Task: estimate the scalar-relativistic r²SCAN result for an isolated Ca⁰–Ga⁰ atom pair (lowest electronic state found, interaction energy divided by the bare nuclear Coulomb repulsion) (remark: not checked against measurements).
Answer: screening function at r = 1.8 Å 0.000925, screening function at r = 2 Å 0.000405, screening function at r = 2.2 Å 7.74e-05, screening function at r = 2.4 Å -0.000111 and screening function at r = 2.6 Å -0.000197